r²SCAN+rVV10 gives the reaction C2H5* → H* + C2H4(g) (β-hydride elimination; the group's β H atom goes to a surface As atom that is bonded to its site) at a threefold atom at the trench's edge and the dimer atom that it bears (In-C2H5 and bare As) on β2(2×4) InAs (001) slab with an otherwise bare surface (surface supercell of 2.96 nm²) a H-As bond length of the newly formed bond in the product of 1.51 Å. r²SCAN+rVV10 gives the reaction PHC(CH3)3* → PH* + H* + CH2C(CH3)2(g) (β-hydride elimination; the group's β H atom goes to a surface As atom that is three or more bonds from its site) at two bonded surface atoms (Ga-PHC(CH3)3 and As-H) on otherwise adsorbate-free GaAs(110) surface (surface supercell of 1.35 nm²) a H-As bond length of the newly formed bond in the product of 1.52 Å.